Simulation summary

Compound & Case & Functional & Remark & Log10 of the uptake rate on oxidised Cu over that on HfO2 (150 °C) & Log10 of the uptake rate on oxidised Cu over that on HfO2 (250 °C) & Log10 of the uptake rate on oxidised Cu over that on HfO2 (350 °C) \\
\hline
Cu2O(100) with 5.6 bridging OH per nm² (a model of copper's native oxide) versus amorphous HfO2 with 6.7 OH per nm² & initial uptake of tetrakis(tert-butoxo)hafnium with no inhibitor, precursor at 10 Pa & transition-state theory on r2SCAN+rVV10 (no better than guessing on published processes) & this method missed its lab check on sticking probabilities; first steps on ideal surfaces, not a film's selectivity; one patch of a glass that a learned potential made; this approach missed its lab check on selectivity & 0.0 & -0.1 & -0.9 \\